Computed values

Task: estimate the r2SCAN+rVV10 result for non-crystalline Ag–Ge–As–Se (5 at.% Ag, 23 at.% Ge, 35 at.% As and 37 at.% Se) (remark: a learned potential made the glass; this method failed its lab check; its conductivities tend to be low).
Answer: thermal conductivity (Allen-Feldman, 100 K) 0.161 W/(m·K), thermal conductivity (Allen-Feldman, 150 K) 0.172 W/(m·K), thermal conductivity (Allen-Feldman, 200 K) 0.177 W/(m·K), thermal conductivity (Allen-Feldman, 250 K) 0.179 W/(m·K), thermal conductivity (Allen-Feldman, 400 K) 0.182 W/(m·K) and thermal conductivity (Allen-Feldman, 500 K) 0.183 W/(m·K)

Q: What does r2SCAN+rVV10 give for amorphous Al52Si35Ta13 oxide (remark: a learned potential made the glass; this method failed its lab check; its conductivities tend to be low)?
A: The thermal conductivity (Allen-Feldman, 100 K) is 0.404 W/(m·K), the thermal conductivity (Allen-Feldman, 150 K) is 0.586 W/(m·K), the thermal conductivity (Allen-Feldman, 200 K) is 0.718 W/(m·K), the thermal conductivity (Allen-Feldman, 250 K) is 0.815 W/(m·K), the thermal conductivity (Allen-Feldman, 400 K) is 0.984 W/(m·K) and the thermal conductivity (Allen-Feldman, 500 K) is 1.04 W/(m·K).

Task: estimate the r2SCAN+rVV10 result for amorphous Hf58Sc23Si14Al5 oxynitride with 50% N (remark: a learned potential made the glass; this method failed its lab check; its conductivities tend to be low).
Answer: thermal conductivity (Allen-Feldman, 100 K) 0.361 W/(m·K), thermal conductivity (Allen-Feldman, 150 K) 0.505 W/(m·K), thermal conductivity (Allen-Feldman, 200 K) 0.618 W/(m·K), thermal conductivity (Allen-Feldman, 250 K) 0.702 W/(m·K), thermal conductivity (Allen-Feldman, 400 K) 0.844 W/(m·K) and thermal conductivity (Allen-Feldman, 500 K) 0.889 W/(m·K)

Task: estimate the r2SCAN+rVV10 result for non-crystalline SnWGeO<sub>x</sub> (Sn:W:Ge = 66:18:16) (remark: a learned potential made the glass; this method failed its lab check; its conductivities tend to be low).
Answer: thermal conductivity (Allen-Feldman, 100 K) 0.342 W/(m·K), thermal conductivity (Allen-Feldman, 150 K) 0.446 W/(m·K), thermal conductivity (Allen-Feldman, 200 K) 0.516 W/(m·K), thermal conductivity (Allen-Feldman, 250 K) 0.565 W/(m·K), thermal conductivity (Allen-Feldman, 400 K) 0.646 W/(m·K) and thermal conductivity (Allen-Feldman, 500 K) 0.672 W/(m·K)

Q: What does r2SCAN+rVV10 give for non-crystalline Zr-Hf-La-O-N (cation ratio Zr:Hf:La = 58:27:15, N/(N+O) = 0.28) (remark: a learned potential made the glass; this method failed its lab check; its conductivities tend to be low)?
A: The thermal conductivity (Allen-Feldman, 600 K) is 0.986 W/(m·K).

Q: What does r2SCAN+rVV10 give for non-crystalline Ga–Te–S (17 at.% Ga, 50 at.% Te and 33 at.% S) (remark: a learned potential made the glass; the alloy has partly unmixed; this method failed its lab check; its conductivities tend to be low)?
A: The thermal conductivity (Allen-Feldman, 100 K) is 0.134 W/(m·K), the thermal conductivity (Allen-Feldman, 150 K) is 0.143 W/(m·K), the thermal conductivity (Allen-Feldman, 200 K) is 0.147 W/(m·K), the thermal conductivity (Allen-Feldman, 250 K) is 0.149 W/(m·K), the thermal conductivity (Allen-Feldman, 400 K) is 0.152 W/(m·K) and the thermal conductivity (Allen-Feldman, 500 K) is 0.153 W/(m·K).

Q: What does r2SCAN+rVV10 give for amorphous Si39La31Zr30 oxide (remark: a learned potential made the glass; this method failed its lab check; its conductivities tend to be low)?
A: The thermal conductivity (Allen-Feldman, 600 K) is 0.792 W/(m·K).

Task: estimate the r2SCAN+rVV10 result for glassy In₀.₄₇Zn₀.₃Zr₀.₂₃O₁.₄₆₅ (remark: a learned potential made the glass; this method failed its lab check; its conductivities tend to be low).
Answer: thermal conductivity (Allen-Feldman, 100 K) 0.469 W/(m·K), thermal conductivity (Allen-Feldman, 150 K) 0.622 W/(m·K), thermal conductivity (Allen-Feldman, 200 K) 0.728 W/(m·K), thermal conductivity (Allen-Feldman, 250 K) 0.800 W/(m·K), thermal conductivity (Allen-Feldman, 400 K) 0.910 W/(m·K) and thermal conductivity (Allen-Feldman, 500 K) 0.942 W/(m·K)

Q: What does r2SCAN+rVV10 give for non-crystalline Al-Si-Sc-O-N (cation ratio Al:Si:Sc = 60:25:15, N/(N+O) = 0.5) (remark: a learned potential made the glass; this method failed its lab check; its conductivities tend to be low)?
A: The thermal conductivity (Allen-Feldman, 600 K) is 1.61 W/(m·K).

Q: What does r2SCAN+rVV10 give for non-crystalline Hf-Al-O-N (cation ratio Hf:Al = 89:11, N/(N+O) = 0.07) (remark: a learned potential made the glass; this method failed its lab check; its conductivities tend to be low)?
A: The thermal conductivity (Allen-Feldman, 600 K) is 1.00 W/(m·K).

Task: estimate the r2SCAN+rVV10 result for amorphous Sb23Sn9Te68 (remark: a learned potential made the glass; this method failed its lab check; its conductivities tend to be low).
Answer: thermal conductivity (Allen-Feldman, 100 K) 0.157 W/(m·K), thermal conductivity (Allen-Feldman, 150 K) 0.163 W/(m·K), thermal conductivity (Allen-Feldman, 200 K) 0.165 W/(m·K), thermal conductivity (Allen-Feldman, 250 K) 0.167 W/(m·K), thermal conductivity (Allen-Feldman, 400 K) 0.168 W/(m·K) and thermal conductivity (Allen-Feldman, 500 K) 0.168 W/(m·K)

Q: What does r2SCAN+rVV10 give for non-crystalline (Ga<sub>0.95</sub>In<sub>0.05</sub>)<sub>2</sub>O<sub>3</sub> (remark: a learned potential made the glass; this method failed its lab check; its conductivities tend to be low)?
A: The thermal conductivity (Allen-Feldman, 100 K) is 0.486 W/(m·K), the thermal conductivity (Allen-Feldman, 150 K) is 0.652 W/(m·K), the thermal conductivity (Allen-Feldman, 200 K) is 0.763 W/(m·K), the thermal conductivity (Allen-Feldman, 250 K) is 0.839 W/(m·K), the thermal conductivity (Allen-Feldman, 400 K) is 0.960 W/(m·K) and the thermal conductivity (Allen-Feldman, 500 K) is 0.998 W/(m·K).

Task: estimate the r2SCAN+rVV10 result for amorphous Si95P5 oxide (remark: a learned potential made the glass; this method failed its lab check; its conductivities tend to be low).
Answer: thermal conductivity (Allen-Feldman, 100 K) 0.444 W/(m·K), thermal conductivity (Allen-Feldman, 150 K) 0.619 W/(m·K), thermal conductivity (Allen-Feldman, 200 K) 0.741 W/(m·K), thermal conductivity (Allen-Feldman, 250 K) 0.830 W/(m·K), thermal conductivity (Allen-Feldman, 400 K) 0.991 W/(m·K) and thermal conductivity (Allen-Feldman, 500 K) 1.05 W/(m·K)

Task: estimate the r2SCAN+rVV10 result for non-crystalline SnGaZnO<sub>x</sub> (Sn:Ga:Zn = 75:13:12) (remark: a learned potential made the glass; this method failed its lab check; its conductivities tend to be low).
Answer: thermal conductivity (Allen-Feldman, 100 K) 0.441 W/(m·K), thermal conductivity (Allen-Feldman, 150 K) 0.590 W/(m·K), thermal conductivity (Allen-Feldman, 200 K) 0.693 W/(m·K), thermal conductivity (Allen-Feldman, 250 K) 0.766 W/(m·K), thermal conductivity (Allen-Feldman, 400 K) 0.879 W/(m·K) and thermal conductivity (Allen-Feldman, 500 K) 0.914 W/(m·K)

Task: estimate the r2SCAN+rVV10 result for non-crystalline Ga-Sn-In-O (cation ratio Ga:Sn:In = 40:33:27) (remark: a learned potential made the glass; this method failed its lab check; its conductivities tend to be low).
Answer: thermal conductivity (Allen-Feldman, 600 K) 0.953 W/(m·K)

Task: estimate the r2SCAN+rVV10 result for non-crystalline Ag–Ge–Te–Se (13 at.% Ag, 16 at.% Ge, 42 at.% Te and 29 at.% Se) (remark: a learned potential made the glass; this method failed its lab check; its conductivities tend to be low).
Answer: thermal conductivity (Allen-Feldman, 600 K) 0.146 W/(m·K)